DFT results

Crystal & Space group & Case & Method & Remark & Result \\
\hline
C$_{10}$H$_{4}$N$_{2}$S$_{2}$ & #2 & - & LDA & - & average electron effective mass 2.24 mₑ \\
Rb2 S4 Sn2 Sr1 & #12 & +2% biaxial strain in the (001) plane & PBEsol & doubtful & harmonic average of the effective mass of holes over crystal directions 0.553 mₑ \\